Simulation summary

a mean-field microkinetic model on r2SCAN+rVV10//rev-vdW-DF2 (worse than guessing on published processes) predicts that thermal ALD of CoSi2 on Si-terminated CoSi2(111) from CoCp(CO)2, then SiCl4, then H2 (doses: 10 Pa for 2 s then 100 Pa for 10 s then 100 Pa for 10 s, with 5 s purges) (remark: this model missed its lab check; growth from the precursor alone may be false; the model has no sink for the precursor's carbon, so any that stays limits growth; no growth of CoSi2, with solid C favoured; that may be false, as this functional puts deposition too far uphill; not yet steady) has a net Co gain per ALD cycle at a substrate temperature of 200 °C of 0.0054 atoms/nm², a net Si gain per ALD cycle at a substrate temperature of 200 °C of 0.0054 atoms/nm², a net Co gain per ALD cycle at a substrate temperature of 300 °C of 0.034 atoms/nm² and a net Si gain per ALD cycle at a substrate temperature of 300 °C of 0.00 atoms/nm².

a mean-field microkinetic model on optB88-vdW//rev-vdW-DF2 (worse than guessing on published processes) gives CoSi thermal ALD (Co(acac)3 → Si2H6) on Co/Si-terminated CoSi(100) (doses: 10 Pa for 2 s then 100 Pa for 10 s, with 5 s purges, acac: acetylacetonate) (remark: this model missed its lab check; the model has no sink for the precursor's carbon, so any that stays limits growth; no growth of CoSi, with solid SiC favoured; that may be false, as this functional puts deposition too far uphill) a net Co gain per ALD cycle at a substrate temperature of 400 °C of 0.0057 atoms/nm² and a net Si gain per ALD cycle at a substrate temperature of 400 °C of 0.011 atoms/nm².